r2SCAN+rVV10 (on a learned potential's structures, which DFT didn't relax again where its forces were small, with any size correction from that potential's own relaxations) predicts that LiBeP [P4/nmm] (ion: Li, by: vacancy, directions: 1) has a Li vacancy migration barrier along the lowest-energy path of 0.40 eV.
r2SCAN (on a learned potential's structures, which DFT didn't relax again where its forces were small, with any size correction from that potential's own relaxations) predicts that Li8Sb2O9 [P-1] (ion: Li, by: vacancy, directions: 1) has a Li vacancy migration barrier along the lowest-energy path of 0.76 eV.